Calculations on Pt2Pd2GeSi3 (Pm) (+1.5% uniaxial deformation along [001]) with PBEsol yield a DOS near EF (about ±0.4 eV) of 0.268 states/eV per atom, an E_strained − E_unstrained of 1.677 meV/atom and a σ (uniaxial, tension positive) of 2.391 GPa.
Calculations on InAlO3 (R3c) (-1% biaxial strain in the (0001) plane) with LDA yield an E_strained − E_unstrained of 3.019 meV/atom and an average in-plane normal stress (+ tensile, − compressive) of -4.977 GPa.